- Fe4PtNi3 (space group Pmma, #51), neutral nickel vacancy (VNi) (site 2 of 3), 32 atoms/cell: DFT-PBEsol mean density of states in a window of roughly ±0.4 eV centred on E_F 0.947 states/eV per atom, spin polarization P close to the Fermi level -31.36 %, net spin magnetic moment per cell 50.11 μ_B, maximum spin magnetic moment on a single atom 2.700 μ_B
- MoAl5 (space group R-3c, #167), gallium dopant on an aluminum site (GaAl) (next to 9 Al and 3 Mo), substitution level 1/40: r2SCAN+rVV10 mean density of states in a window of roughly ±0.4 eV centred on E_F 0.242 states/eV per atom
- NiAs-type niobium(II) sulfide (space group P6_3/mmc, #194), chlorine dopant on a sulfur site (ClS), substitution level 1/18: DFT-HSE06 mean density of states in a window of roughly ±0.4 eV centred on E_F 0.511 states/eV per atom
- MoPt2-type WPt2, beryllium dopant on a platinum site (BePt), substitution level 1/18: SCAN+rVV10 mean density of states in a window of roughly ±0.4 eV centred on E_F 0.483 states/eV per atom